Al–ligand bond scission in adsorbed Al(CH3CH(CH2)CH3)3F yielding surface-bound Al(CH3CH(CH2)CH3)2F and CH3CH(CH2)CH3 fragments on Al/Ir-terminated IrAl(110); RPBE//rev-vdW-DF2 (remark: a bond is so stretched that an adsorbate may be little more than its pieces; the path may not begin at the reactant's pose; DFT didn't follow the whole path); activation barrier relative to the adsorbed reactant 0.96 eV
reaction Al(acac)I* → AlI* + acac* on Al-terminated NiAl(100), acac: acetylacetonate; r²SCAN+rVV10//rev-vdW-DF2 (remark: the same calculation in rev-vdW-DF2 missed its lab check); activation barrier relative to the adsorbed reactant 1.13 eV
reaction SiCl* → Cl* + Si* on Si-terminated tetragonal WSi2(112) precovered with 14.5 Si per nm², 1.24 nm² surface supercell; RPBE//rev-vdW-DF2 (remark: the surface itself rearranges; the layer rearranges into a lower form than its reference; the search may have missed a lower arrangement of the layer); activation barrier relative to the adsorbed reactant 1.07 eV
loss of one H atom from adsorbed HCOOH to the Ir(111) surface, leaving COOH* and H*, at a CH2CHCH2 precoverage of 2.9 per nm², 1.03 nm² surface supercell; RPBE//rev-vdW-DF2 (remark: the reactant is unbound in this method, so this means little); activation barrier relative to the adsorbed reactant 1.06 eV
reaction MeCpH* → (MeCp)* + H* on Si-terminated HfSi(210) (axes b < c < a), MeCpH: 1-methylcyclopentadiene; r²SCAN+rVV10//rev-vdW-DF2 (remark: the same calculation in rev-vdW-DF2 missed its lab check; the saddle is mainly another motion than the bond's breaking); activation barrier relative to the adsorbed reactant 0.63 eV; transition-state energy relative to the gas-phase reactant -0.70 eV
adsorbed N2H4 → adsorbed NH2NH + adsorbed H on Ru(0001) bearing 1.3 adsorbed chd per nm², 1.59 nm² cell, chd: 1,3-cyclohexadiene; RPBE//rev-vdW-DF2 (remark: the search may have missed a lower arrangement of the layer); activation barrier relative to the adsorbed reactant 0.88 eV; reverse barrier height, E_b,rev, from products at infinite separation on the surface 1.58 eV
RhO2* dissociation to RhO* + O* at the (100) surface of rhodium; optB88-vdW//rev-vdW-DF2 (remark: the same calculation in rev-vdW-DF2 missed its lab check); activation barrier relative to the adsorbed reactant 0.45 eV
CO2* → CO* + O* on Mo(321) at a CO precoverage of 9.0 nm⁻², 1.11 nm² surface supercell; RPBE//rev-vdW-DF2 (remark: the layer rearranges into a higher form than its reference, and a lower one may exist; the layer has a lower arrangement that the search missed; the barrier may be far too high, as the path may not begin at the reactant's lowest pose; the search may have missed a lower arrangement of the layer); activation barrier relative to the adsorbed reactant 0.46 eV